formula, space group, functional, result
orthorhombic LaPt, Cmcm, DFT (r2SCAN), percent change in lattice parameter a per 1% change in volume 0.37; percentage b-axis strain at 1% volumetric strain 0.37; percentage change in lattice constant c for a volume change of 1% 0.26
orthorhombic Li2GeO3, Cmc2_1, DFT (r2SCAN), rms vibrational amplitude of O in the a direction at 298 K 0.090 Å; rms displacement of O along the b axis at 298 K 0.086 Å; √⟨u_c²⟩ of O at 298 K 0.087 Å